Simulation summary

clean Cu(100), surface Cu atom (bonded to 8 Cu, and to Cl and Zr of the adsorbate; 0.1 Å above the adsorbate-free surface's top heavy atom; one of 4 alike) beside intact adsorbed ZrCl4, coverage 0.99 × 10¹⁴ cm⁻² by PBEsol ΔSCF on r²SCAN+rVV10 geometries (remark: its lab check passed, but had no case like this) → core-level Cu 2p3/2 binding energy (from the Fermi level, calibrated to one measured line) 932.51 eV, core-level Cu 2p3/2 binding-energy shift (relative to the substrate's own line) -0.30 eV